Calculated properties

formula & symmetry & theory & formation energy from the elements [eV atom⁻¹] \\
\hline
C17H23 & P-3, No. 147 & r2SCAN+rVV10 & -0.16 \\
Sr2Y3Pd9P7 & P-6, No. 174 & r2SCAN+rVV10 & -1.08 \\
Nb24As17S10 & Cm, No. 8 & r2SCAN meta-GGA & -0.94 \\
thallium(III) sulfide (Tl2S3) & P3m1, No. 156 & r2SCAN meta-GGA & -0.15 \\
Na2Mg5B4N8 & C222, No. 21 & r2SCAN meta-GGA & -0.99 \\
Co2InSe2 & I4/mmm, No. 139 & r2SCAN+rVV10 & -0.18 \\
GdCuHg7Zn7Se8S8 & Cm, No. 8 & r2SCAN+rVV10 & -0.61 \\
Co16BeAl15 & Cmmm, No. 65 & r2SCAN meta-GGA & -0.51 \\
Na4Bi3TaO12 & R-3, No. 148 & r2SCAN meta-GGA & -1.66 \\
beryllium selenide (BeSe) & R3m, No. 160 & HSE06+D3 & -0.93 \\
LT-zirconium molybdate & - & HSE06 hybrid DFT & -2.39 \\
Ga2TeS & Pnnm, No. 58 & optB86b-vdW & -0.47 \\